DFT results

DFT (r2SCAN) gives B₅BaKO₉ in P2₁/c a hole mass (along b) of 4.0 m_e and a hole mass (along c) of 5.9 m_e.

r²SCAN+rVV10 gives Br₆HfPb in C2/m a hole mass (along [101]) of 0.33 m_e, a hole mass (at 2° from [10−1]) of 1.0 m_e and a hole mass (along b) of 6.7 m_e.

DFT (r2SCAN) predicts that Ga₂S₂Se₂Zn in P1 has a hole mass (at 19° from [01−1]) of 0.31 m_e, a hole mass (along a) of 1.2 m_e and a hole mass (at 18° from the normal to the ac plane) of 7.0 m_e.

r²SCAN+rVV10 gives CuLiTe₂Tl₂ in Ibam a hole mass (along c) of 0.34 m_e, a hole mass (along a) of 0.57 m_e and a hole mass (along b) of 2.5 m_e.

DFT (r2SCAN) predicts that stannite copper cadmium tin sulphide in I-42m has a hole mass (in the ab plane) of 0.86 m_e and a hole mass (along c) of 1.0 m_e.

r²SCAN+rVV10 predicts that C₈H₁₀Br₂Cl₄N₆O₂Pd in P-1 has a hole mass (along a) of 3.9 m_e and a hole mass (at 15° from [01−1]) of 43 m_e.

DFT (r2SCAN) gives Mo₂O₈TlY in P-3m1 a hole mass (in the ab plane) of 5.0 m_e and a hole mass (along c) of 0.85 m_e.

DFT (r2SCAN) predicts that LiCa7Ge3H3 in Pnma has a hole mass (along c) of 2.8 m_e, a hole mass (along b) of 3.5 m_e and a hole mass (along a) of 5.5 m_e.

DFT (r2SCAN) gives CaIrF6·2H2O in P21/c a hole mass (along a) of 6.2 m_e and a hole mass (along b) of 14 m_e.

DFT (r2SCAN) gives Rb3TaF7 in Cm a hole mass (at 15° from c) of 22 m_e and a hole mass (along b) of 36 m_e.

DFT (r2SCAN) gives NaAcOsO6 in P312 a hole mass (in the ab plane) of 17 m_e and a hole mass (along c) of 2.7 m_e.

DFT (r2SCAN) gives GeOSe in I2₁2₁2₁ a hole mass (along b) of 0.88 m_e, a hole mass (along c) of 1.1 m_e and a hole mass (along a) of 1.3 m_e.